Calculated properties

Within r2SCAN+rVV10, Au2 Ca1 Ge1 S2 Se2 in C2 is found to have a volume of 24.5 Å³ per atom.